{"compound": "initially clean GaAs(110) after adsorption of 8.9 Br atoms per nm²", "system": "reaction 1/2 Br2(g) → Br(surface), cell area 1.35 nm²", "method": "RPBE//r2SCAN+rVV10", "remark": "r2SCAN+rVV10 missed its lab check on metals; a rebuilt layer, which a real surface needn't reach", "ΔE_r averaged over coverage from 0 to this value [eV]": -1.11, "interval-averaged reaction energy (coverage from 5.9/nm² to the current coverage) [eV]": -0.92}
{"compound": "Ga adatom on free-standing 1H-MoTe₂ monolayer with a Mo monovacancy", "method": "RPBE on r2SCAN+rVV10 geometries", "remark": "the same calculation in r2SCAN+rVV10 missed its lab check; the highest hop lies on one face, not in the crossing", "relative energy of the permeation transition state (reference: isolated atom) [eV]": -1.46, "transition-state energy for passing through the sheet, relative to an adatom on the pristine sheet [eV]": -0.70}
{"compound": "cubic yttrium oxide", "space_group": "No. 206", "system": "pair made of a calcium-on-yttrium substitution and a hafnium-on-yttrium substitution, charge state 0, Y site with 6 O neighbours at 2.25–2.33 Å and Y site with 6 O neighbours at 2.28 Å", "method": "r²SCAN", "remark": "such values missed their lab check, which had only other elements", "Y 3d initial-state CLS (binding-energy scale, perfect-crystal reference) of one atom at a distance of 3.0 Å from the defect centre [eV]": 0.02, "Y 3d initial-state CLS (binding-energy scale, perfect-crystal reference) of one atom at a distance of 3.3 Å from the defect centre [eV]": 0.09, "Y 3d initial-state CLS (binding-energy scale, perfect-crystal reference) of one atom at a distance of 4.6 Å from the defect centre [eV]": -0.15, "Y 3d initial-state CLS (binding-energy scale, perfect-crystal reference) of one atom at a distance of 5.2 Å from the defect centre [eV]": -0.14}
{"compound": "reaction of 1,3-cyclohexadiene (chd*) to cyclo[CH₂CHCHCHCHCH]* + H* on CO-covered Ru(0001) with 7.9 CO per nm²", "system": "1.02 nm² cell, chd: 1,3-cyclohexadiene", "method": "harmonic transition-state theory on r2SCAN+rVV10//rev-vdW-DF2", "remark": "the same calculation in rev-vdW-DF2 missed its lab check on clean surfaces' barriers; may be too fast, as any rise to the separated fragments isn't counted", "log10 of the forward rate constant in s⁻¹ at 200 °C": 13.0, "log10 of the forward rate constant in s⁻¹ at 300 °C": 13.1, "log10 of the forward rate constant in s⁻¹ at 400 °C": 13.1}
{"compound": "zinc blende Si₀.₅Ge₀.₅", "system": "nickel-on-silicon substitution, ordered phase of the alloy, minimum-energy defect configuration at each q", "method": "DD-r2SCAN", "remark": "the same atoms are lower as another defect; the spin is unsure; not checked against measurements", "relaxation volume ΔV_rel of the 0 charge state [Å³]": -4.2, "lowest (most negative or least positive) strain derivative of the formation energy among defect orientations, (001) biaxial tension, q = 0 [meV/%]": -43, "upper bound over defect orientations of the formation energy change per unit tensile biaxial strain in the (001) plane, defect charge 0 [meV/%]": 65, "strain derivative of the defect formation energy for uniaxial stress along [110] (tensile strain positive), charge state 0, minimum over defect orientations [meV/%]": -21, "rate of change of the formation energy with uniaxial-stress tensile strain along [110], q = 0, highest value over orientations [meV/%]": 32}
{"compound": "excess V atom in non-crystalline TaC", "system": "initially placed in the largest voids and relaxed, averaged over sites", "method": "RPBE on r2SCAN geometries", "remark": "the same calculation in r2SCAN missed its lab check; a learned potential made the glass; an estimate, as the glass settled further at some sites; the glass settled further at some sites; single hops understate the barrier to diffusion", "E_sol(TS) of the lowest-barrier hop, ref. bulk V [eV]": 0.51}
{"compound": "amorphous ternary oxide containing indium and gallium in a mole ratio of 2 to 1", "system": "O atom (bonded to 2 In and 1 Ga; 4.00 Å from the defect) at interstitial H (charge -1; as H on metal; nearest metals In at 1.8 Å, In at 2.0 Å, Ga at 2.7 Å, In at 3.5 Å and In at 3.6 Å)", "method": "LAK on r2SCAN geometries", "remark": "such values missed their lab check; a learned potential made the glass; usually not the lowest form at this charge; includes a lasting rearrangement of the glass", "C_Q(¹⁷O) [MHz]": 5.13}
{"compound": "niobium disilicide", "space_group": "No. 180", "system": "beryllium-on-silicon substitution", "method": "r²SCAN", "Be Bader charge [e]": 0.99, "Be magnetic moment [μB]": 0, "V_rel [Å³]": -1.7, "shortest beryllium-silicon distance [angstrom]": 2.47, "shortest beryllium-niobium distance [angstrom]": 2.63}
{"compound": "monoclinic zirconia", "system": "pair made of a nitrogen-on-oxygen substitution and a strontium-on-zirconium substitution, charge +2, spin 1/2, on the O site with 3 Zr at a mean 2.09 Å, about C1 symmetry, nucleus: Zr with 7 O at 2.01 to 2.32 Å and 1 N at 2.63 Å, 2.63 Å from the atom with the most spin", "method": "PBEsol on HSE06 geometries", "C_Q(⁹¹Zr) [MHz]": 53.0, "∫(ρ↑ − ρ↓) dV over the atom's Voronoi cell [electrons]": 0.003}
{"compound": "amorphous oxide with a metal composition of In:Ga:Zn = 1:4:1", "system": "Ga atom (bonded to 4 O; 3.88 Å from the defect) at an O vacancy (charge 0; the missing O was bonded to 1 In, 1 Ga and 2 Zn; nearest metals Zn at 1.7 Å, In at 1.7 Å, Zn at 1.8 Å, Ga at 2.4 Å and Ga at 3.6 Å)", "method": "r²SCAN", "remark": "not checked against measurements; a learned potential made the glass; with the core hole its sign may differ", "initial-state Ga 1s core-level shift (CLS) from the mean Ga binding energy in the defect-free film [eV]": 0.04, "initial-state ΔBE(Ga 1s) vs. the same atom without the defect [eV]": -0.04}
{"compound": "amorphous ternary oxide containing indium and zinc in a mole ratio of 2 to 1", "system": "Zn atom (neighbours O at 1.97, 2.00 and 2.03 Å; H at 1.62 Å; nearest metal Zn at 2.70 Å; 1.62 Å from the defect) at an O vacancy holding one H (charge -1; as H on metal; the missing O was bonded to 2 In and 2 Zn; nearest metals Zn at 2.1 Å, Zn at 2.2 Å, In at 2.5 Å, In at 2.5 Å and In at 3.2 Å)", "method": "LAK ΔSCF on r2SCAN geometries", "remark": "not checked against measurements; a learned potential made the glass; the structure isn't a minimum in HSE06; it may ionize in a larger cell; metals trap two of the electrons, and in HSE06 such forms are almost never as stable as charge +1; includes a lasting rearrangement of the glass; without the cell's charged background, about 0.2 eV higher per unit of positive charge", "Zn 2p core-level binding energy shift relative to the Zn average in the defect-free film [eV]": 0.36}
{"compound": "bixbyite In2O3", "space_group": "Ia-3", "system": "Au on In's site, on the In site with 6 O neighbours at a mean 2.18 Å, net spin 1 μB at charge +1 and 0 μB at charge 0, in a metastable form at charge 0", "method": "DD-r2SCAN", "remark": "one charge is never the lowest (negative U); the host also self-traps holes; from an extrapolated curve; such barriers missed their lab check, and real ones can be far lower", "hole capture barrier E_b (classical, CCD, initial charge state q = 0) [eV]": 0.23}
{"compound": "α-cristobalite SiO₂(101) slab terminated by 4.9 single Si–OH groups per nm² of surface", "system": "etch step (*O)SnF3 + HF(g) → *OH + SnF4(g) (HF breaking the last Sn-O back bond; once the site has reacted with 2 HF; Sn in place of the reacting Si atom; the site also has a dative bond to *OH), in-plane cell area of 1.63 nm²", "method": "RPBE//r2SCAN+rVV10", "remark": "r2SCAN+rVV10 missed its lab check on barriers", "reaction barrier measured from the adsorbed initial state [eV]": 1.01, "relative TS energy (separated reactants = 0) [eV]": 0.63, "reverse activation energy relative to the adsorbed products [eV]": 0.52, "overall barrier height (greatest energy of any state above any preceding one, desorption steps included) [eV]": 1.01}
{"compound": "elementary step Al(C₂H₅)₃Cl* + RuCl₃* → Al(C₂H₅)₂Cl* + Ru(C₂H₅)Cl₃* on Al/Ru-terminated RuAl(110)", "method": "rev-vdW-DF2", "remark": "this method missed its lab check; a bond is so stretched that an adsorbate may be little more than its pieces; the barrier may be far too high, as the path may not begin at the reactant's lowest pose; no saddle, as the path falls straight to the products", "top of the proposed energy profile, referenced to the individually adsorbed reactants [eV]": 0.36}
{"compound": "initially bare W(110), after adsorbing 4.7 I per nm²", "system": "0.85 nm² cell", "method": "RPBE//r2SCAN+rVV10", "remark": "r2SCAN+rVV10 missed its lab check on level shifts", "electronic work function [eV]": 3.82, "shift in work function (ΔΦ) caused by the surface modification [eV]": -0.82}
{"compound": "the reaction SiH3N(CH3)2* → N(CH3)2* + SiH3* on Si-terminated C54-TiSi2(111) precovered with 8.8 Si per nm²", "system": "1.36 nm² cell", "method": "harmonic transition-state theory on r2SCAN+rVV10//rev-vdW-DF2", "remark": "the same calculation in rev-vdW-DF2 missed its lab check on clean surfaces' barriers", "log10 of the forward rate constant in s⁻¹ at 200 °C": 5.8, "log10 of the forward rate constant in s⁻¹ at 300 °C": 6.9, "log10 of the forward rate constant in s⁻¹ at 400 °C": 7.7, "log10 k_b (s⁻¹ per site, unit coverages) at 300 °C": 2.3, "log₁₀ of the surface reaction probability per collision from the gas phase at 300 °C": -3.0}